DFT results

[HSE06 + spin-orbit coupling] BaIn₂ (space group Imma): intrinsic electrical conductivity in the a direction divided by the relaxation time at 300 K = 140 ×10¹⁸ per Ω m s, intrinsic electrical conductivity in the a direction divided by the relaxation time at 600 K = 150 ×10¹⁸ per Ω m s, intrinsic electrical conductivity in the a direction divided by the relaxation time at 900 K = 150 ×10¹⁸ per Ω m s, undoped electrical conductivity over relaxation time along the b axis at 300 K = 64 ×10¹⁸ per Ω m s, undoped electrical conductivity over relaxation time along the b axis at 600 K = 67 ×10¹⁸ per Ω m s, undoped electrical conductivity over relaxation time along the b axis at 900 K = 70 ×10¹⁸ per Ω m s
[r2SCAN + spin-orbit coupling] filled skutterudite ThFe₄P₁₂ (remark: The undoped crystal's own electrons and holes change the coefficient by 10 μV/K or more up to 10¹⁸ per cm³ at 900 K, and the second set's often at heavier doping and lower temperature too. Those values hang on the gap, and on giving electrons and holes the same relaxation time. r2SCAN usually makes a gap too narrow. HSE06 gives these bands a gap of 1.05 eV): intrinsic conductivity normalised by the relaxation time τ at 600 K = 0.0051 ×10¹⁸ per Ω m s, intrinsic conductivity normalised by the relaxation time τ at 900 K = 0.11 ×10¹⁸ per Ω m s